DFT results

## bare Al(111), Xe atom (no bond to the surface) of reacted XeF2 (split into Xe (with no bond to the surface) and 2 × F (on Al)), coverage 0.91 per nm²
r2SCAN on r2SCAN+rVV10 geometries results
remark: other products may be lower
ground-state partial charge on Xe from Bader analysis: 0.01 e
Bader charge of Xe with the core hole (hole charge included): 0.88 e
extra electrons in the adsorbate's Bader volumes with the core hole relative to the ground state (overestimate of charge transfer): 0.19